tantalum(IV) carbide (TaC) (space group Fm3̄m), B trapped at a vacancy of Ta, 3 C around B, vacancy creation plus B insertion, α-boron and elemental Ta reservoirs; r2SCAN (remark: not checked against measurements); dissolution energy neglecting zero-point vibrations: 4.15 eV